According to HSE06, Y4Bi3Sb (space group Cmmm) has a calculated band gap of 0.00 eV.
According to r²SCAN, Ti3Fe6In2Ga (space group Immm) (remark: doubtful) has a heat of formation of -0.08 eV atom⁻¹.
According to r²SCAN, L12 Rh3Nb (-3% biaxial strain in the (110) plane) has a DOS near EF (about ±0.2 eV) of 0.514 states/eV per atom, an avg. Fermi velocity vF of 5.632 10⁵ m/s, an E(ε) − E(0) of 49.14 meV atom⁻¹ and an avg. in-plane stress (+ = tension) of -18.78 GPa.
At the WC level, RbCsI2O6 (space group Pm) shows a calculated band gap of 3.05 eV.